Simulation summary

When YBi3O4Se2 [Amm2] is calculated with HSE06 hybrid DFT, the calculated band gap E_g is 2.13 eV.

We ran r2SCAN meta-GGA on hcp Ag (+2.25% shear strain between [11-20] and [0001]) and found that its calculated band gap E_g is 0.00 eV. When unstrained Ag (phase not stated) is measured, the band gap is 0 eV (a metal, no gap).

We ran MS0 on tetragonal RbKNa₂S₂ [P4mm, No. 99] and found that its calculated band gap E_g is 3.31 eV.

When tetragonal Ca₃MgCu₂ [P4/mmm, No. 123] (-1% biaxial strain in the (100) plane) is calculated with DFT (PBEsol), the calculated band gap E_g is 0.00 eV.

We ran HSE12 on monoclinic PtGe [C2/m, No. 12] (at 2 GPa) and found that its calculated band gap E_g is 0.00 eV. Experimentally, PtGe (B31, Pnma) at ambient pressure has a band gap of 0 eV (a metal, no gap).

When rhombohedral Na₂LaO₆I [R3̄, No. 148] (-2% biaxial strain in the (11-20) plane) is calculated with HSE06 hybrid DFT, the calculated band gap E_g is 4.44 eV.

We ran SCAN on tetragonal Y₃PdLi₂ [P4/mmm, No. 123] and found that its calculated band gap E_g is 0.00 eV.

When Cu2Al2SeSTe2 [C2] is calculated with DFT (PBEsol), the calculated band gap E_g is 0.71 eV.

When Sc3In3Sn2GeAl3 [P-1] is calculated with HISS, the calculated band gap E_g is 0.00 eV.

When ZrPd3Au2 [Cmmm] (+1% biaxial strain in the (001) plane) is calculated with HSE06 hybrid DFT, the calculated band gap E_g is 0.00 eV.

When tetragonal KCaP [P4/nmm, No. 129] is calculated with DFT (PBEsol), the calculated band gap E_g is 0.71 eV.

When rhombohedral VNb₂C₂ [R3̄m, No. 166] is calculated with HSE06 hybrid DFT, the calculated band gap E_g is 0.00 eV.

When InGaZnO4 [R3m] (-0.75% uniaxial strain along [1-100]) is calculated with DD-r2SCANH+SOC, the calculated band gap E_g is 4.00 eV. Experimentally, unstrained InGaZnO4 (R-3m) has a band gap of 3.5 eV (single crystal).

We ran HSE06 hybrid DFT on Li3POSe3 [Cm] and found that its calculated band gap E_g is 3.18 eV.

When orthorhombic Sc₂TiCu₃ [Cmmm, No. 65] is calculated with HSE06 hybrid DFT, the calculated band gap E_g is 0.00 eV.

When monoclinic Al₃PAsSb [Cm, No. 8] (+2.25% shear strain between [010] and [001]) is calculated with HSE06 hybrid DFT, the calculated band gap E_g is 1.27 eV.